Computed values

W(110)/4 ML Ti(0001)/W(110) (bcc/hcp/bcc) stack, bottom → top, 15:14:15 surface cells, ε_max = 1.3%, close-packed rows ∥
functional: LAK + Landauer transport
remark: the same calculation in r2SCAN missed its lab check on sharp joins of pure metals; an idealized interface
resistance-area product: 4.20 fΩ m²
mean reflection coefficient for electrons: 74.9 %
ballistic Landauer conductance per unit area: 0.1784 ×10¹⁵ S/m²

the Σ21 (4-21)[11-2] symmetric tilt grain boundary in fcc Au
functional: r2SCAN + Landauer transport
remark: this method missed its lab check
resistance-area product: 0.250 fΩ m²
mean reflection coefficient for electrons: 18.1 %
ballistic Landauer conductance per unit area: 0.7244 ×10¹⁵ S/m²

Σ13 (510)[001] symmetric tilt grain boundary in rock-salt TiN
functional: LAK + Landauer transport
remark: the same calculation in r2SCAN missed its lab check on pure metals' clean boundaries
resistance-area product: 2.02 fΩ m²
mean reflection coefficient for electrons: 70.0 %
ballistic Landauer conductance per unit area: 0.3475 ×10¹⁵ S/m²

fcc Ir(111) / Ti-terminated C49 TiSi2(010) junction, stacking from bottom to top, 12:6 coincidence cell, strain ≤ 2.1%, close-packed rows rotated by 14° from one crystal to the next
functional: r2SCAN + Landauer transport
remark: this method missed its lab check on sharp joins of pure metals; an idealized interface; may not be converged
resistance-area product: 7.38 fΩ m²
average probability that an electron coming from the lower Ir is reflected: 94.8 %
mean R for electrons entering the interface from the upper TiSi2: 53.6 %
ballistic Landauer conductance per unit area: 0.1006 ×10¹⁵ S/m²

fcc Cu(111) / 6 atomic planes of Ta-terminated anti-CdI2-type Ta2N(0001) / fcc Cu(111) junction, bottom-to-top order, 13:9:13 commensurate interface supercell (surface cells per layer), max. strain 0.8%, layer-to-layer twist of close-packed rows 14°, then 14°, top and bottom electrodes aligned
functional: PBEsol + Landauer transport
remark: the same calculation in r2SCAN missed its lab check on sharp joins of pure metals; an idealized interface
resistance-area product: 1.70 fΩ m²
mean reflection coefficient for electrons: 65.4 %
ballistic Landauer conductance per unit area: 0.3850 ×10¹⁵ S/m²

Σ13 (431)[-111] symmetric tilt grain boundary in CsCl-type RuAl
functional: r2SCAN + Landauer transport
remark: this method missed its lab check on pure metals' clean boundaries
resistance-area product: 1.24 fΩ m²
mean reflection coefficient for electrons: 62.8 %
ballistic Landauer conductance per unit area: 0.5079 ×10¹⁵ S/m²

the bcc Mo(110) / 11 atomic planes of N-terminated rock-salt TiN(111) / bcc Mo(110) junction, listed from the bottom up, matched at 10:9:10 surface cells, strained by up to 0.9%, close-packed rows parallel
functional: PBEsol + Landauer transport
remark: the same calculation in r2SCAN missed its lab check on sharp joins of pure metals; an idealized interface
resistance-area product: 2.10 fΩ m²
mean reflection coefficient for electrons: 71.5 %
ballistic Landauer conductance per unit area: 0.3399 ×10¹⁵ S/m²

the Σ75 (7-51)[11-2] symmetric tilt grain boundary in fcc Ag
functional: PBEsol + Landauer transport
remark: the same calculation in r2SCAN missed its lab check; a lower structure may exist
resistance-area product: 0.0734 fΩ m²
mean reflection coefficient for electrons: 6.17 %
ballistic Landauer conductance per unit area: 0.8407 ×10¹⁵ S/m²

O-decorated 52.2° Σ75 (3 -4 0)/(2 -11 10) asymmetric GB of CsCl-structured NiAl, lowest-energy configuration found, 3.25 solute atoms/nm²
functional: LAK + Landauer transport
remark: the same calculation in r2SCAN missed its lab check on pure metals' clean boundaries; a lower structure may exist; may depend on the cell's size; may not be converged
resistance-area product: 1.08 fΩ m²
mean electron reflectance with the (3 -4 0) grain as the incident side: 52.3 %
mean electron reflectance with the (2 -11 10) grain as the incident side: 52.8 %
ballistic Landauer conductance per unit area: 0.4882 ×10¹⁵ S/m²

Σ11 (332)[1-10] symmetric tilt grain boundary in bcc Ta
functional: LAK + Landauer transport
remark: the same calculation in r2SCAN missed its lab check
resistance-area product: 0.836 fΩ m²
mean reflection coefficient for electrons: 57.7 %
ballistic Landauer conductance per unit area: 0.6908 ×10¹⁵ S/m²

the Ta-terminated rock-salt TaN(111) / fcc Ir(111) junction, listed from the bottom up, matched at 3:4 surface cells, strained by up to 0.5%, each crystal's close-packed rows turned from the last one's by 30°
functional: LAK + Landauer transport
remark: the same calculation in r2SCAN missed its lab check on sharp joins of pure metals; an idealized interface
resistance-area product: 1.04 fΩ m²
mean electron reflectivity (incidence from the lower TaN): 62.8 %
mean electron reflectivity seen from the upper Ir: 66.5 %
ballistic Landauer conductance per unit area: 0.6230 ×10¹⁵ S/m²

Σ21 (4-21)[11-2] symmetric tilt grain boundary in rock-salt HfN
functional: PBEsol + Landauer transport
remark: the same calculation in r2SCAN missed its lab check on pure metals' clean boundaries
resistance-area product: 1.63 fΩ m²
mean reflection coefficient for electrons: 65.1 %
ballistic Landauer conductance per unit area: 0.3989 ×10¹⁵ S/m²